{"compound": "the aqueous cleavage of the Si-O bond of Si(OH)2-O in the ring Si(OH)2O(Si(OH)2O)2 (a cluster model of strained SiO2) by H3PO4", "system": "3 further explicit waters, etchant at 1 mol/L, associative path", "method": "ωB97M-V/SMD//B3LYP-D4", "remark": "this method missed its lab check", "free energy of activation ΔG_act (25 °C, max. rise from reactants or any prior minimum) [kJ/mol]": 75.4, "log10 of the reaction rate per bond in 1/s from the Eyring equation at 25 °C with 1 M etchant": -0.4, "log_10 of the per-bond second-order Eyring rate constant (M⁻¹ s⁻¹) at 25 °C in the dilute limit": -0.4}
{"compound": "the aqueous cleavage of the Si-O bond of Si(OPO(OH)2)(OSiH3)2-OSiH3 (a cluster model of SiO2) by OH⁻", "system": "3 further explicit waters, etchant at 1 mol/L, associative path", "method": "r2SCAN-D4/SMD//B3LYP-D4", "remark": "this method missed its lab check", "free energy of activation ΔG_act (25 °C, max. rise from reactants or any prior minimum) [kJ/mol]": 38.7, "log10 of the reaction rate per bond in 1/s from the Eyring equation at 25 °C with 1 M etchant": 6.0}
{"compound": "Si(CH3)3–CH3 + HF2⁻(aq) (Si–C cleavage, low-k SiCOH cluster model)", "system": "3 further explicit waters, etchant at 1 mol/L, an alternative to the lowest path found, direct path with no adduct", "method": "PBE0-D3(BJ)/SMD//B3LYP-D4", "remark": "this method missed its lab check", "free energy of activation ΔG_act (25 °C, max. rise from reactants or any prior minimum) [kJ/mol]": 209.7}
{"compound": "hydrolytic cleavage by H3O⁺(aq) of the P–O bond in PH(O)(OCH2CH3)-OCH2CH3", "system": "3 further explicit waters, etchant at 1 mol/L, an alternative to the lowest path found, direct path with no adduct", "method": "DLPNO-CCSD(T)/CBS//B3LYP-D4 plus ωB97M-V/SMD solvation", "remark": "this method missed its lab check; a structure keeps a stray imaginary mode; probably too high, as the hydronium must stay beside the bond", "free energy of activation ΔG_act (25 °C, max. rise from reactants or any prior minimum) [kJ/mol]": 134.4}
{"compound": "the aqueous cleavage of the Si-O bond of Si(OSiH3)2(OH)-OSiH3 (a cluster model of SiO2) by H3PO4", "system": "3 further explicit waters, etchant at 1 mol/L, a second alternative to the lowest path found, associative path", "method": "LC-ωPBE-D3(BJ)/SMD//B3LYP-D4", "remark": "this method missed its lab check", "free energy of activation ΔG_act (25 °C, max. rise from reactants or any prior minimum) [kJ/mol]": 86.8}
{"compound": "Si–Si bond oxidation in SiH2(OH)-SiH(SiH3)2 (Si cluster model) by aqueous HO2⁻", "system": "3 further explicit waters, etchant at 1 mol/L, multistep oxidation", "method": "ωB97M-V/C-PCM//B3LYP-D4", "remark": "this method missed its lab check", "free energy of activation ΔG_act (25 °C, max. rise from reactants or any prior minimum) [kJ/mol]": 27.4, "log10 of the reaction rate per bond in 1/s from the Eyring equation at 25 °C with 1 M etchant": 8.0}
{"compound": "Si-O bond breaking by H3PO4(aq) in SiO2 modeled as a Si(OSiH3)2(OH)-OH cluster", "system": "3 further explicit waters, etchant at 1 mol/L, associative path", "method": "LC-ωPBE-D3(BJ)/SMD//B3LYP-D4", "remark": "this method missed its lab check", "free energy of activation ΔG_act (25 °C, max. rise from reactants or any prior minimum) [kJ/mol]": 61.7, "log10 of the reaction rate per bond in 1/s from the Eyring equation at 25 °C with 1 M etchant": 2.0}
{"compound": "aqueous-phase hydrolysis of the Si-O linkage by water in the Si(OSiH3)F2-OSiH3 cluster representing SiO2", "system": "3 further explicit waters, in pure water, an alternative to the lowest path found, associative path", "method": "r2SCAN-D4/SMD//B3LYP-D4", "remark": "this method missed its lab check", "free energy of activation ΔG_act (25 °C, max. rise from reactants or any prior minimum) [kJ/mol]": 38.7}
{"compound": "rupture of the Si–O linkage of Si(OSiH3)2F-OSiH3 (a molecular model of SiO2) on attack by HF together with H3PO4 in water", "system": "3 further explicit waters, etchant at 1 mol/L, its parts already together, an alternative to the lowest path found, associative path", "method": "PBE0-D3(BJ)/SMD//B3LYP-D4", "remark": "this method missed its lab check", "free energy of activation ΔG_act (25 °C, max. rise from reactants or any prior minimum) [kJ/mol]": 64.8}
{"compound": "rupture of the Ge–Si linkage of GeH2(SiH3)-SiH3 (a molecular model of SiGe) on attack by HF together with HCl in water", "system": "3 further explicit waters, etchant at 1 mol/L, its parts already together, an alternative to the lowest path found, dissociative path", "method": "PBE0-D3(BJ)/SMD//B3LYP-D4", "remark": "this method missed its lab check; rough, as a constrained structure stands in for a saddle; ωB97M-V's barriers for Ge and SiGe are far above those from measured etch rates", "free energy of activation ΔG_act (25 °C, max. rise from reactants or any prior minimum) [kJ/mol]": 168.8}
{"compound": "aqueous cleavage of the Si-O bond of SiF2-O in the ring SiF2O(SiH2O) (a cluster model of strained SiO2) by acid hydrolysis with H3O⁺", "system": "3 further explicit waters, etchant at 1 mol/L, associative path", "method": "ωB97M-V/SMD//B3LYP-D4", "remark": "this method missed its lab check; rough, as its top isn't a saddle; probably too high, as the hydronium must stay beside the bond", "free energy of activation ΔG_act (25 °C, max. rise from reactants or any prior minimum) [kJ/mol]": 37.3, "log10 of the reaction rate per bond in 1/s from the Eyring equation at 25 °C with 1 M etchant": 6.3, "log_10 of the per-bond second-order Eyring rate constant (M⁻¹ s⁻¹) at 25 °C in the dilute limit": 6.3}
{"compound": "the aqueous cleavage of the Si-N bond of Si(OH)2-NH in the ring Si(OH)2NH(SiH2NH)2 (a cluster model of silicon nitride) by acid hydrolysis with H3O⁺", "system": "3 further explicit waters, etchant at 1 mol/L, a second alternative to the lowest path found, associative path", "method": "PBE0-D3(BJ)/SMD//B3LYP-D4", "remark": "this method missed its lab check; ωB97M-V's Si-N barriers are far below those from measured etch rates", "free energy of activation ΔG_act (25 °C, max. rise from reactants or any prior minimum) [kJ/mol]": 45.9}
{"compound": "H3O⁺-assisted Si–O bond scission by HF in the hafnium silicate cluster Si(OH)3-OHf(OH)3 in water", "system": "3 further explicit waters, etchant at 1 mol/L, its parts already together, an alternative to the lowest path found, associative path", "method": "ωB97M-V/C-PCM//B3LYP-D4", "remark": "this method missed its lab check; the metal has fewer neighbors than in many solids, so may react far more easily than its film; the metal may hold too few waters; forms with a further bridge, which can be much lower, were left out", "free energy of activation ΔG_act (25 °C, max. rise from reactants or any prior minimum) [kJ/mol]": 65.2}
{"compound": "Si(OH)2F–OSi(OH)3 + H2O (aqueous Si–O cleavage assisted by H3PO4, SiO2 cluster model)", "system": "3 further explicit waters, etchant at 1 mol/L, an alternative to the lowest path found, associative path", "method": "LC-ωPBE-D3(BJ)/SMD//B3LYP-D4", "remark": "this method missed its lab check", "free energy of activation ΔG_act (25 °C, max. rise from reactants or any prior minimum) [kJ/mol]": 57.7}
{"compound": "Si–Ge oxidation by ClO⁻(aq) in SiGe modeled as the Si(GeH3)(OH)2-GeH3 cluster", "system": "3 further explicit waters, etchant at 1 mol/L, multistep oxidation", "method": "LC-ωPBE-D3(BJ)/SMD//B3LYP-D4", "remark": "this method missed its lab check; ωB97M-V's barriers for Ge and SiGe are far above those from measured etch rates", "free energy of activation ΔG_act (25 °C, max. rise from reactants or any prior minimum) [kJ/mol]": 59.4, "log10 of the reaction rate per bond in 1/s from the Eyring equation at 25 °C with 1 M etchant": 2.4}
{"compound": "Si-Ge bond breaking by HF(aq) in SiGe modeled as a Si(GeH3)2(OH)-GeH3 cluster", "system": "3 further explicit waters, etchant at 1 mol/L, associative path", "method": "ωB97M-V/C-PCM//B3LYP-D4", "remark": "this method missed its lab check; ωB97M-V's barriers for Ge and SiGe are far above those from measured etch rates", "free energy of activation ΔG_act (25 °C, max. rise from reactants or any prior minimum) [kJ/mol]": 85.5, "log10 of the reaction rate per bond in 1/s from the Eyring equation at 25 °C with 1 M etchant": -2.2}
{"compound": "the aqueous oxidation of the Si-H bond of SiHF2-H by HO2⁻", "system": "3 further explicit waters, etchant at 1 mol/L, multistep oxidation", "method": "DLPNO-CCSD(T)/CBS//B3LYP-D4 plus ωB97M-V/SMD solvation", "remark": "this method missed its lab check", "free energy of activation ΔG_act (25 °C, max. rise from reactants or any prior minimum) [kJ/mol]": 82.3, "log10 of the reaction rate per bond in 1/s from the Eyring equation at 25 °C with 1 M etchant": -1.6}
{"compound": "H3PO4-mediated Si–N bond cleavage in the Si(NH2)3-NH2 cluster model of SiN_x in water", "system": "3 further explicit waters, etchant at 1 mol/L, an alternative to the lowest path found, associative path", "method": "PBE0-D3(BJ)/SMD//B3LYP-D4", "remark": "this method missed its lab check; ωB97M-V's Si-N barriers are far below those from measured etch rates", "free energy of activation ΔG_act (25 °C, max. rise from reactants or any prior minimum) [kJ/mol]": 45.2}
{"compound": "aqueous reaction of the HF2⁻ ion with Zr(OH)3-NH2 (a model cluster for the oxidised surface of zirconium nitride) that breaks the Zr–N bond", "system": "3 further explicit waters, etchant at 1 mol/L, a path on which the metal first binds the new group", "method": "LC-ωPBE-D3(BJ)/SMD//B3LYP-D4", "remark": "this method missed its lab check; the metal has fewer neighbors than in many solids, so may react far more easily than its film; the metal may hold too few waters; ωB97M-V's barriers on metals are below measured ones", "free energy of activation ΔG_act (25 °C, max. rise from reactants or any prior minimum) [kJ/mol]": 46.8, "log10 of the reaction rate per bond in 1/s from the Eyring equation at 25 °C with 1 M etchant": 4.6}
{"compound": "HF-induced Si–N bond rupture in SiH2(NH2)–NHSiH3 (a model compound for polysilazane or hydrogen-rich nitride) in aqueous media", "system": "3 further explicit waters, etchant at 1 mol/L, associative path", "method": "ωB97M-V/C-PCM//B3LYP-D4", "remark": "this method missed its lab check; probably overstates the barrier, as another protonated group would leave first; ωB97M-V's Si-N barriers are far below those from measured etch rates", "free energy of activation ΔG_act (25 °C, max. rise from reactants or any prior minimum) [kJ/mol]": 63.2, "log10 of the reaction rate per bond in 1/s from the Eyring equation at 25 °C with 1 M etchant": 1.7}
{"compound": "aqueous cleavage of the Sb-O bond of Sb(OH)2-OSb(OH)2 (a cluster model of the native oxide of a III-V compound of Sb) by F⁻", "system": "3 further explicit waters, etchant at 1 mol/L, associative path", "method": "ωB97M-V/SMD//B3LYP-D4", "remark": "this method missed its lab check", "free energy of activation ΔG_act (25 °C, max. rise from reactants or any prior minimum) [kJ/mol]": 66.0, "log10 of the reaction rate per bond in 1/s from the Eyring equation at 25 °C with 1 M etchant": 1.2, "log_10 of the per-bond second-order Eyring rate constant (M⁻¹ s⁻¹) at 25 °C in the dilute limit": 1.2}
{"compound": "HF2⁻-induced splitting of Zr(OH)3-OZr(OH)3 (ZrO2 model cluster) at its Zr–O bond under aqueous conditions", "system": "3 further explicit waters, etchant at 1 mol/L, a path on which the metal first binds the new group", "method": "PBE0-D3(BJ)/SMD//B3LYP-D4", "remark": "this method missed its lab check; the metal has fewer neighbors than in many solids, so may react far more easily than its film; the metal may hold too few waters; ωB97M-V's barriers on metals are below measured ones; forms with a further bridge, which can be much lower, were left out", "free energy of activation ΔG_act (25 °C, max. rise from reactants or any prior minimum) [kJ/mol]": 45.9, "log10 of the reaction rate per bond in 1/s from the Eyring equation at 25 °C with 1 M etchant": 4.7}
{"compound": "Si–O bond cleavage by H3PO4 in the low-k organosilicate cluster model Si(OSiH3)(CH3)2-OSiH3 in aqueous solution", "system": "3 further explicit waters, etchant at 1 mol/L, direct path with no adduct", "method": "r2SCAN-D4/SMD//B3LYP-D4", "remark": "this method missed its lab check", "free energy of activation ΔG_act (25 °C, max. rise from reactants or any prior minimum) [kJ/mol]": 91.7, "log10 of the reaction rate per bond in 1/s from the Eyring equation at 25 °C with 1 M etchant": -3.3}
{"compound": "the aqueous cleavage of the Si-C bond of Si(OH)3-CH=CH2 (a cluster model of a low-k film, as made or after a plasma) by HF", "system": "3 further explicit waters, etchant at 1 mol/L, associative path", "method": "r2SCAN-D4/SMD//B3LYP-D4", "remark": "this method missed its lab check", "free energy of activation ΔG_act (25 °C, max. rise from reactants or any prior minimum) [kJ/mol]": 111.8, "log10 of the reaction rate per bond in 1/s from the Eyring equation at 25 °C with 1 M etchant": -6.8}
{"compound": "cleavage of the Si–Si bond in the Si cluster model SiHF2-SiH3 by aqueous OH⁻", "system": "3 further explicit waters, etchant at 1 mol/L, an alternative to the lowest path found, associative path", "method": "PBE0-D3(BJ)/SMD//B3LYP-D4", "remark": "this method missed its lab check; rough, as a constrained structure stands in for a saddle", "free energy of activation ΔG_act (25 °C, max. rise from reactants or any prior minimum) [kJ/mol]": 50.1}
{"compound": "the aqueous cleavage of the Si-O bond of Si(CH=CH2)(OH)2-OSiH3 (a cluster model of a low-k film or a silane's monolayer) by HF2⁻", "system": "3 further explicit waters, etchant at 1 mol/L, associative path", "method": "LC-ωPBE-D3(BJ)/SMD//B3LYP-D4", "remark": "this method missed its lab check", "free energy of activation ΔG_act (25 °C, max. rise from reactants or any prior minimum) [kJ/mol]": 57.3, "log10 of the reaction rate per bond in 1/s from the Eyring equation at 25 °C with 1 M etchant": 2.8}
{"compound": "aqueous SiF3-OPO(OH)2 + OH⁻ reaction (Si–O cleavage, cluster model of phosphosilicate glass)", "system": "3 further explicit waters, etchant at 1 mol/L, associative path", "method": "r2SCAN-D4/SMD//B3LYP-D4", "remark": "this method missed its lab check", "free energy of activation ΔG_act (25 °C, max. rise from reactants or any prior minimum) [kJ/mol]": 23.9, "log10 of the reaction rate per bond in 1/s from the Eyring equation at 25 °C with 1 M etchant": 8.6}
{"compound": "SiH2(SiH3)-SiH3 + HF + H3O⁺ (aqueous Si–Si cleavage, Si cluster model)", "system": "3 further explicit waters, etchant at 1 mol/L, its parts already together, direct path with no adduct", "method": "ωB97M-V/SMD//B3LYP-D4", "remark": "this method missed its lab check", "free energy of activation ΔG_act (25 °C, max. rise from reactants or any prior minimum) [kJ/mol]": 137.2, "log10 k (Eyring, per bond, k in s⁻¹, 25 °C, 1 M preassociated etchant)": -11.2}
{"compound": "the aqueous cleavage of the Si-C bond of Si(OH)3-CH2Cl (a cluster model of a low-k film, as made or after a plasma) by acid hydrolysis with H3O⁺", "system": "3 further explicit waters, etchant at 1 mol/L, an alternative to the lowest path found, associative path", "method": "PBE0-D3(BJ)/SMD//B3LYP-D4", "remark": "this method missed its lab check; probably too high, as the hydronium must stay beside the bond", "free energy of activation ΔG_act (25 °C, max. rise from reactants or any prior minimum) [kJ/mol]": 194.0}
{"compound": "silicon–hydrogen bond scission in SiH3-H on reaction with HF2⁻ under aqueous conditions", "system": "3 further explicit waters, etchant at 1 mol/L, associative path", "method": "ωB97M-V/C-PCM//B3LYP-D4", "remark": "this method missed its lab check", "free energy of activation ΔG_act (25 °C, max. rise from reactants or any prior minimum) [kJ/mol]": 71.1, "log10 of the reaction rate per bond in 1/s from the Eyring equation at 25 °C with 1 M etchant": 0.3}
{"compound": "the aqueous cleavage of the Ge-O bond of GeH3-OH by HF2⁻", "system": "3 further explicit waters, etchant at 1 mol/L, associative path", "method": "DLPNO-CCSD(T)/CBS//B3LYP-D4 plus ωB97M-V/SMD solvation", "remark": "this method missed its lab check; rough, as its top isn't a saddle", "free energy of activation ΔG_act (25 °C, max. rise from reactants or any prior minimum) [kJ/mol]": 57.8, "log10 of the reaction rate per bond in 1/s from the Eyring equation at 25 °C with 1 M etchant": 2.7}
{"compound": "Si–Si bond oxidation in Si(OH)3-SiH2OH (Si cluster model) by aqueous HO2⁻", "system": "3 further explicit waters, etchant at 1 mol/L, multistep oxidation", "method": "PBE0-D3(BJ)/SMD//B3LYP-D4", "remark": "this method missed its lab check; rough, as its top isn't a saddle", "free energy of activation ΔG_act (25 °C, max. rise from reactants or any prior minimum) [kJ/mol]": 32.4, "log10 of the reaction rate per bond in 1/s from the Eyring equation at 25 °C with 1 M etchant": 7.1}